a-SiO2 surface at a coverage of 4.1 OH/nm², band of the bend of OH bonded to Si (the higher in wavenumber of 2 such; one mode per cell) at the reacting site before the step O-H* + SiMe3Cl → O-SiMe3* + HCl, cell area 1.5 nm² by PBEsol (remark: not checked against measurements; one small patch, and a learned potential made the glass) -> infrared intensity per cell for polarization perpendicular to the surface 20 km/mol
pristine Ru(0001), band of the C-H stretch of CH3 bonded to C (the highest in wavenumber of 3 such; 2 modes per cell) at the reacting site after the step Cu(acac)2 → Cu(acac)* + acac*, cell area 1.0 nm² by r2SCAN+rVV10 (remark: not checked against measurements; the product may have lower forms) -> infrared intensity per cell for polarization perpendicular to the surface 9.6 km/mol
Si(110) with adsorbed H covering the rest of the surface, band of the Si-Cl stretch of Cl bonded to Si (mixed with the motion of the slab's own bonds; 3 modes per cell) at the reacting site after the step SiH2Cl2(g) → SiH2Cl* + Cl* (at two bonded surface atoms (bare Si and bare Si)), cell area 1.3 nm² by PBEsol (remark: not checked against measurements; the product may have lower forms; rough, from few k-points) -> IR intensity per cell summed over both in-plane directions 69 km/mol
pristine Mo(110), band of the in-plane vibration of H bonded to three Mo (the lower in wavenumber of 2 such; one mode per cell) at the reacting site before the step C5H5* + H* → CpH (earlier: CpH dissociates at a bond to H), cell area 1.1 nm² by rev-vdW-DF2 (remark: not checked against measurements) -> infrared intensity per cell for polarization perpendicular to the surface 0.1 km/mol
a-HfO2 surface at a coverage of 6.7 OH/nm², band of the antisymmetric C-H stretch of CH3 bonded to Si (6 modes per cell) at the reacting site after the step O-H* + SiMe3(NMe2) → O-SiMe3* + HNMe2, cell area 1.2 nm² by rev-vdW-DF2 (remark: not checked against measurements; one small patch, and a learned potential made the glass; the product may have lower forms) -> infrared intensity per cell for polarization perpendicular to the surface 30 km/mol
a-InGaZnO4 surface at a coverage of 6.9 OH/nm², band of the bend of OH bonded to Ga (the higher in wavenumber of 2 such; one mode per cell) at the reacting site before the step O-HfCl3* + H2O → O-HfCl2(OH)* + HCl (earlier: HfCl4 binds at O-H and loses Cl as HCl), cell area 1.2 nm² by PBEsol (remark: not checked against measurements; one small patch, and a learned potential made the glass; other bonds also changed, which the equation doesn't show) -> infrared intensity per cell for polarization perpendicular to the surface 10 km/mol
β-Si3N4(0001) with 6.0 NH2 and 6.0 NH per nm², band of the bend of NH bonded to two Si (the 4th highest in wavenumber of 4 such; one mode per cell) at the reacting site after the step N-H* + SiCl4 → N-SiCl3* + HCl, 1.5 nm² cell by rev-vdW-DF2 (remark: not checked against measurements; the product may have lower forms) -> infrared intensity per cell for polarization perpendicular to the surface 1.8 km/mol
H-terminated 4H-SiC(0001) (one H per surface Si atom), band of the rock of CH3 bonded to N (mixed with the antisymmetric deformation of CH3 bonded to N; the highest in wavenumber of 3 such; 3 modes per cell) at the reacting site after the step Si-H* + Hf(NMe2)4 → Si-Hf(NMe2)3* + HNMe2, cell area 1.0 nm² by PBEsol (remark: not checked against measurements; the product may have lower forms; rough, from few k-points) -> IR intensity per cell summed over both in-plane directions 150 km/mol
hydroxyl-terminated α-Al2O3(0001) (15.3 μ-OH/nm²), band of the rock of CH2 bonded to C and Si (mixed with the Si-C stretch of CH2 bonded to C and Si; the lower in wavenumber of 2 such; one mode per cell) at the reacting site after the step O-H* + Si(nPr)Cl3 → O-Si(nPr)Cl2* + HCl, cell area 1.4 nm² by PBEsol (remark: not checked against measurements; the product may have lower forms) -> infrared intensity per cell for polarization perpendicular to the surface 16 km/mol